First-principles data

* surface-hydroxylated m-HfO2(-111) (2.3 OH_t and 2.3 OH_br per nm²), C atom (bonded to H and C, and to O of the surface) of intact adsorbed C2H2, coverage 0.76 per nm²: r²SCAN+rVV10 (remark: a bond of the surface opens) bonded C–H distance 1.09 Å, interatomic distance between bonded C atoms 1.33 Å, C–O bond length to the surface 1.41 Å, z − z(top heavy atom of the adsorbate-free surface) 0.4 Å